First-principles data

1. IrCo2Ni (P-6m2), (11-20) slab, 7.8 Å film: GGA-PBEsol mean density of states in a window of roughly ±0.2 eV centred on E_F 1.497 states/eV per atom, spin polarization ratio near the Fermi energy -48.78 %, maximum local spin moment 1.957 Bohr magnetons
2. TaNb2Mo5C8 (Pm): PET-OMAD-S (machine-learned potential) v_t (polycrystal) 4.467 km/s, elastic Debye temperature θ_D 672.4 K
3. SrPd2P4 (I4/mmm), (1 0 0) slab, 6.9 Å film: mBEEF (remark: doubtful: it includes the strain energy of another functional's geometry) surface energy 0.44 J m-2
4. Ca2TaNb3Ru6 (I4mm): HSE12s mean density of states in a window of roughly ±0.4 eV centred on E_F 0.388 states/eV per atom, CaNb2Ru3–CaTa2Ru3 mixing energy (P4/mmm endmembers as reference) 0.583 meV/atom
5. ScBiSe (P4/nmm), neutral H interstitial, 24-atom cell, from the pure elements: r²SCAN defect formation enthalpy ΔH_f 0.41 eV
6. SnSTe (R3m), neutral vacancy on the S sublattice (site 2 of 2), 24-atom cell: LDA mean density of states in a window of roughly ±0.4 eV centred on E_F 0.313 states/eV per atom
7. trirutile nickel tantalate, Zn substituting for Ta, 1 in 8: GGA-PBEsol net spin magnetisation per cell 5.003 Bohr magnetons, maximum local spin moment 1.288 Bohr magnetons
8. Nb6FeAs2 (P-62m), (10-10) slab, 6.1 Å film: r2SCAN+rVV10 work function 4.31 eV
9. Mg2Au2Ag3 (C2/m), (0 0 1) slab, 12.9 Å film: OFR2 mean density of states in a window of roughly ±0.2 eV centred on E_F 0.363 states/eV per atom
10. Hf3ZrS7Te (P3m1), Y substituting for Zr, 1 in 4: r2SCAN+D3(BJ)-ATM mean density of states in a window of roughly ±0.4 eV centred on E_F 0.108 states/eV per atom
11. PtAg (P-3m1), (10-10) surface, 9.6 Å film: HSE (remark: doubtful: the cells may differ in a second way, such as a distortion that only some of them made, so their differences needn't come from the stated change) mean density of states in a window of roughly ±0.2 eV centred on E_F 0.519 states/eV per atom
12. LaLuCr2CSi2 (Cmcm): r2SCAN+rVV10 formation energy -0.43 eV atom⁻¹
13. NiAs-type niobium monosulfide, (10-10) slab, 8.5 Å film: HSE12s work function 4.17 eV
14. NbCu2 (P6/mmm): r2SCAN+D3(BJ)-ATM formation energy -0.01 eV atom⁻¹
15. CaBi, (10-10)-oriented film, about 13 Å thick: SG4 calculated band gap E_g 0.00 eV
16. K2TlPO4 (I-42m): SevenNet-l3i5 (machine-learned potential) formation energy -1.93 eV atom⁻¹
17. CsCu3SSe (Cm): HSE average volume per atom 30.1 A^3/atom
18. BaMg2Sb2 (C2/c), Se substituting for Sb, 1 in 16: GGA-PBEsol ΔE_sub -0.56 eV
19. Rb3Na6SbAs2O12 (I222): GGA-PBEsol effective mass of electrons 0.50 m_0
20. Zr3Ga3Al (C2/m): HSE calculated band gap E_g 0.00 eV
21. Pd6ZnSi (I4/mmm), (1 0 0) slab, 4.0 Å film: r2SCAN+rVV10 work function 4.97 eV
22. KHfS2 (R-3m): r²SCAN average volume per atom 21.9 A^3/atom
23. rock-salt indium(III) phosphide (Fm-3m), Au substituting for In, 1 in 27: HSE (remark: doubtful) mean density of states in a window of roughly ±0.4 eV centred on E_F 0.327 states/eV per atom
24. Sr2GdO4 (Pbam), (1 0 0) slab, 9.2 Å film: GGA-PBEsol work function 5.11 eV